First-principles data

K4ZrS4 (P-1) by r2SCAN+SOC => valence spin splitting 0.00 meV, valence spin splitting coefficient α 0.00 eV Å, conduction spin splitting 0.00 meV, conduction spin splitting coefficient α 0.00 eV Å
V$_{2}$BaTeO$_{8}$ (P2$_{1}$/c) by r2SCAN+SOC => valence spin splitting 0.00 meV, valence spin splitting coefficient α 0.00 eV Å, conduction spin splitting 0.00 meV, conduction spin splitting coefficient α 0.00 eV Å
Na$_{2}$H$_{2}$Te (C2/c) by r2SCAN+SOC => valence spin splitting 0.00 meV, valence spin splitting coefficient α 0.00 eV Å, conduction spin splitting 0.00 meV, conduction spin splitting coefficient α 0.00 eV Å
Mg$_{3}$Rb$_{2}$Br$_{8}$ (C2/m) by r2SCAN+SOC => valence spin splitting 0.00 meV, valence spin splitting coefficient α 0.00 eV Å, conduction spin splitting 0.00 meV, conduction spin splitting coefficient α 0.00 eV Å